{"compound": "Ru(0001), with a full layer of H in fcc hollows", "system": "reaction BuSH → SBu* + H* (by S-H scission; BuSH = butanethiol), 1.01 nm² cell, gas at 10 Pa", "method": "transition-state theory on optB88-vdW//r2SCAN+rVV10", "remark": "r2SCAN+rVV10 missed its lab check on sticking probabilities", "activation energy for reaction out of the adsorbed state from the Arrhenius equation at 250 °C [eV]": 0.94, "log10(k/s⁻¹) from the adsorbed state at 250 °C": 3.0, "log10(k_−1/s⁻¹) for the reverse step at 250 °C": 11.8, "log10 of the reactive sticking probability at 250 °C": -8.3}
{"compound": "amorphous TiO2 with 4.1 OH/nm²", "system": "reaction O-H* + MoCl5 → O-MoCl4* + HCl at a full inhibitor layer of trimethoxy(propyl)silane (bound by Si(nPr)(OMe)3 + H* → SiC5H13O2* + CH4O; 2.0 per nm²), less one molecule per cell,, 1.46 nm² cell, gas at 10 Pa", "method": "transition-state theory on optB88-vdW//r2SCAN+rVV10", "remark": "not checked against measurements; one patch of a glass that a learned potential made; with estimated vibrations", "activation energy for reaction out of the adsorbed state from the Arrhenius equation at 400 °C [eV]": 1.11, "log10(k/s⁻¹) from the adsorbed state at 400 °C": 4.9, "log10(k_−1/s⁻¹) for the reverse step at 400 °C": 8.6, "log10 of the reactive sticking probability at 400 °C": -1.4}
{"compound": "Mo(110) (clean surface)", "system": "reaction HfCl4 → HfCl3* + Cl* at a full inhibitor layer of butanal (bound by butanal → C4H7O* + ½ H2; 5.9 per nm²), 1.54 nm² cell, gas at 10 Pa", "method": "transition-state theory on r2SCAN+rVV10", "remark": "not checked against measurements; from a constrained structure, not a true saddle; includes a rearrangement of the surface; the top may be a constrained point on the way into the layer; with estimated vibrations", "activation energy for reaction out of the adsorbed state from the Arrhenius equation at 250 °C [eV]": 0.77, "base-10 logarithm of the Arrhenius A factor for reaction from the adsorbed precursor state in s⁻¹ at 250 °C": 12.8, "log10(k/s⁻¹) from the adsorbed state at 250 °C": 5.5, "log10 of the gross forward rate per site in s⁻¹ at 250 °C, not corrected for the reverse reaction": -3.1}
{"compound": "amorphous SiO2 with 4.1 OH per nm²", "system": "reaction O-H* + MoOCl4 → O-MoOCl3* + HCl at a full inhibitor layer of trimethoxy(propyl)silane (bound by Si(nPr)(OMe)3 + H* → SiC5H13O2* + CH4O; 2.8 per nm²), less one molecule per cell,, 1.45 nm² cell, gas at 10 Pa", "method": "transition-state theory on rev-vdW-DF2//r2SCAN+rVV10", "remark": "not checked against measurements; one patch of a glass that a learned potential made; the slab has a lower form; with estimated vibrations", "activation energy for reaction out of the adsorbed state from the Arrhenius equation at 400 °C [eV]": 0.67, "log10(k/s⁻¹) from the adsorbed state at 400 °C": 6.8, "log10(k_−1/s⁻¹) for the reverse step at 400 °C": 9.7, "Ea,des of the gaseous product at 400 °C (Arrhenius) [eV]": 0.59, "log10 k_des (k_des in s⁻¹) for the gaseous product at 400 °C": 11.3, "log10 of the reactive sticking probability at 400 °C": -4.4}
{"compound": "amorphous Si3N4 with 4.3 NH2 and 4.3 NH per nm²", "system": "reaction N-H* + LaCp3 → N-La(C5H5)2* + CpH (LaCp3 = tris(cyclopentadienyl)lanthanum), 1.16 nm² cell, gas at 10 Pa", "method": "transition-state theory on optB88-vdW//r2SCAN+rVV10", "remark": "r2SCAN+rVV10 missed its lab check on sticking probabilities; crowded by its periodic images; its edge-sharing tetrahedra may be unusually reactive; one patch of a glass that a learned potential made; the slab has a lower form", "activation energy for reaction out of the adsorbed state from the Arrhenius equation at 250 °C [eV]": 0.82, "log10(k/s⁻¹) from the adsorbed state at 250 °C": 5.4, "log10(k_−1/s⁻¹) for the reverse step at 250 °C": 9.7, "log10 of the reactive sticking probability at 250 °C": 0.0}
{"compound": "pristine TiN(100)", "system": "reaction MoO2Cl2 → MoO2Cl* + Cl* at a full inhibitor layer of acetylacetone (enol) (bound by Hacac → C5H7O2* + ½ H2; 3.4 per nm²), less one molecule per cell,, 1.78 nm² cell, gas at 10 Pa", "method": "transition-state theory on rev-vdW-DF2//r2SCAN+rVV10", "remark": "not checked against measurements; from a constrained structure, not a true saddle; its electronic state is in doubt; the adsorbed precursor is ionized, so this holds only at about one per cell; the rate leaves out the wait in a deeper state, so may be far too fast; the top may be a constrained point on the way into the layer; with estimated vibrations", "activation energy for reaction out of the adsorbed state from the Arrhenius equation at 400 °C [eV]": 0.29, "log10(k/s⁻¹) from the adsorbed state at 400 °C": 10.0}
{"compound": "amorphous Ta2O5 with 4.7 OH/nm²", "system": "reaction O-H* + Ru(EtCp)2 → O-Ru(EtCp)* + EtCpH (Ru(EtCp)2 = bis(ethylcyclopentadienyl)ruthenium) at a full inhibitor layer of trimethoxy(propyl)silane (bound by Si(nPr)(OMe)3 + H* → SiC5H13O2* + CH4O; 1.6 per nm²), 1.27 nm² cell, gas at 10 Pa", "method": "transition-state theory on HSE06-D3(BJ)//r2SCAN+rVV10", "remark": "not checked against measurements; an unconfirmed saddle; one patch of a glass that a learned potential made; the slab has a lower form; with estimated vibrations", "activation energy for reaction out of the adsorbed state from the Arrhenius equation at 250 °C [eV]": 1.98, "log10(k/s⁻¹) from the adsorbed state at 250 °C": -6.2, "log10 of the reactive sticking probability at 250 °C": -16.1}
{"compound": "amorphous Al2O3 with 7.2 OH per nm²", "system": "reaction O-H* + MoCl5 → O-MoCl4* + HCl at a full inhibitor layer of benzotriazole (bound by benzotriazole + OH* → C6H4N3* + H2O; 3.6 per nm²), less one molecule per cell,, 1.11 nm² cell, gas at 10 Pa", "method": "transition-state theory on HSE06-D3(BJ)//r2SCAN+rVV10", "remark": "not checked against measurements; from a constrained structure, not a true saddle; one patch of a glass that a learned potential made; the slab has a lower form; the true top may be higher; with estimated vibrations", "activation energy for reaction out of the adsorbed state from the Arrhenius equation at 400 °C [eV]": 1.07, "log10(k/s⁻¹) from the adsorbed state at 400 °C": 4.6, "log10 of the reactive sticking probability at 400 °C": -3.1}
{"compound": "hydroxylated m-ZrO2(-111), bridging OH coverage 4.5 nm⁻²", "system": "reaction O-H* + HfCl4 → O-HfCl3* + HCl at a full inhibitor layer of butanethiol (bound by BuSH + OH* → C4H9S* + H2O; 3.0 per nm²), less one molecule per cell,, 1.33 nm² cell, gas at 10 Pa", "method": "transition-state theory on HSE06-D3(BJ)//r2SCAN+rVV10", "remark": "not checked against measurements; from a constrained structure, not a true saddle; the products lie above the transition state; with estimated vibrations", "activation energy for reaction out of the adsorbed state from the Arrhenius equation at 250 °C [eV]": 0.75, "log10(k/s⁻¹) from the adsorbed state at 250 °C": 5.9, "log10 of the reactive sticking probability at 250 °C": 0.0}
{"compound": "amorphous HfO2 with 6.7 OH/nm²", "system": "reaction OH* + Hacac → acac* + H2O (Hacac = acetylacetone (enol)), 1.19 nm² cell, gas at 10 Pa", "method": "transition-state theory on ωB97M-V//r2SCAN+rVV10", "remark": "r2SCAN+rVV10 missed its lab check on sticking probabilities; one patch of a glass that a learned potential made", "activation energy for reaction out of the adsorbed state from the Arrhenius equation at 250 °C [eV]": 0.46, "log10(k/s⁻¹) from the adsorbed state at 250 °C": 8.4, "log10(k_−1/s⁻¹) for the reverse step at 250 °C": 9.3, "log10 of the reactive sticking probability at 250 °C": 0.0}
{"compound": "Co(0001) (clean surface)", "system": "reaction [C4H9S]* + HfCl4 → Cl* + [C4H9S]HfCl3 at a full inhibitor layer of butanethiol (bound by BuSH → C4H9S* + ½ H2; 6.1 per nm²), less one molecule per cell,, 1.47 nm² cell, gas at 10 Pa", "method": "transition-state theory on optB88-vdW//r2SCAN+rVV10", "remark": "not checked against measurements; from a constrained structure, not a true saddle; the products lie above the transition state; the top may be a constrained point on the way into the layer; with estimated vibrations", "activation energy for reaction out of the adsorbed state from the Arrhenius equation at 250 °C [eV]": 0.64, "log10(k/s⁻¹) from the adsorbed state at 250 °C": 7.4, "log10 of the reactive sticking probability at 250 °C": -12.3}
{"compound": "Cu(111) (clean surface)", "system": "reaction Hf(NO3)4 → HfN4O12* (with its ring open) at a full inhibitor layer of acetylacetone (enol) (bound by Hacac → C5H7O2* + ½ H2; 2.7 per nm²), 1.48 nm² cell, gas at 10 Pa", "method": "transition-state theory on optB88-vdW//r2SCAN+rVV10", "remark": "not checked against measurements; the inhibitors move aside, over an unknown barrier; with estimated vibrations", "activation energy for reaction out of the adsorbed state from the Arrhenius equation at 250 °C [eV]": 0.12, "log10(k/s⁻¹) from the adsorbed state at 250 °C": 11.9, "log10(k_−1/s⁻¹) for the reverse step at 250 °C": -1.1, "log10 of the reactive sticking probability at 250 °C": 0.0}